Simulation summary

Formula & Symmetry & Case & Functional & Remark & a$_{iso}$(⁶⁷Zn) [MHz] & ⁶⁷Zn dipolar hyperfine coupling T (A∥ = a$_{iso}$ + 2T) [MHz] \\
\hline
monoclinic InGaZnO$_{4}$ & P2/m & $\mathrm{Li_{Zn}}$, Ga and Zn ordered in rows, charge 0, spin 1/2, about C1 symmetry, nucleus: Zn with 4 O at 1.97 to 2.03 Å, 2.03 Å from the atom with the most spin & hybrid DFT (HSE06) & the isotropic part lacks core polarization & -13.9 & -0.76 \\